DFT results

PBEsol on r2SCAN+rVV10 geometries gives V_Al–O_N at the 180° (21-30) DW in w-AlN (IDB* with kinks 2.5 u.c. apart, migration step = shift of the existing kinks, q = -2, r<sub>1</sub> = (0.333, 0.667, 0), r<sub>2</sub> = (0.333, 0.667, -0.5) (fractional, nonpolar parent cell), A<sub>wall</sub> = 82 Å² per defect) (remark: not checked against measurements; the defect partly reverses its neighbours; uncorrected for its images' field, which can attract the wall) a defect-to-DW binding energy (positive means attraction) of 0.292 eV and a magnitude of the defect energy difference between the two domains of 0.819 eV.

r2SCAN on r2SCAN+rVV10 geometries predicts that Ce in place of Hf at the 180° domain wall on (010) in polar orthorhombic (Pca21) HfO2 (with the tetragonal pattern kept and the polar layers in register, charge 0, defect at (0, 0, 0) of the non-polar parent's cell, one defect per 53 Å² of wall) (remark: not checked against measurements) has a defect-to-DW binding energy (positive means attraction) of 0.246 eV and a magnitude of the defect energy difference between the two domains of 0.000 eV.

LDA on r2SCAN+rVV10 geometries predicts that As-for-N substitution at the (11-20) 180° domain wall of wurtzite-structure AlN (armchair-type inversion boundary, defect charge 0, wall area per defect 107 Å²) (remark: not checked against measurements) has a defect-to-DW binding energy (positive means attraction) of 0.029 eV and a magnitude of the defect energy difference between the two domains of 0.000 eV.

HSE06 on r2SCAN+rVV10 geometries predicts that B-for-Al substitution at the (10-10) 180° domain wall of wurtzite-structure AlN (zigzag inversion domain boundary IDB*, +2% biaxial strain in the basal plane, charge state 0, one defect per 93 Å² of wall area) (remark: not checked against measurements) has a defect-to-DW binding energy (positive means attraction) of 0.093 eV and a magnitude of the defect energy difference between the two domains of 0.000 eV.